{"formula": "ordered Cs0.5Rb0.5F", "sg": "No. 166", "case": "(11-20) surface plane, 6.3 Å thick film", "xc": "PET-OMAD-S (machine-learned potential)", "surface formation energy [J m⁻²]": 0.30}
{"formula": "Be5Fe2Al4", "sg": "No. 12", "case": "Be-site Zn (ZnBe) (site 3 of 3), 1 in every 15 substituted", "xc": "rSCAN", "N(E) within ~0.4 eV of E_F [states/eV per atom]": 0.352}
{"formula": "Mn2FeCo5", "sg": "No. 139", "xc": "MEAM (force field)", "G_VRH [GPa]": 45.98, "isotropic Young's modulus in the Voigt–Reuss–Hill (VRH) scheme [GPa]": 127.9, "maximum zone-centre phonon frequency ω_max of the modelled cell [cm⁻¹]": 314.0, "Poisson's ratio from the Hill-averaged bulk and shear moduli": 0.390, "v_L (polycrystal) [km s⁻¹]": 5.511, "polycrystalline transverse sound velocity [km s⁻¹]": 2.337}
{"formula": "bulk Janus 3R-MoSSe", "case": "sheet, 1L nanosheet", "xc": "PBE+D3(BJ)", "remark": "doubtful", "EA [eV]": 3.56}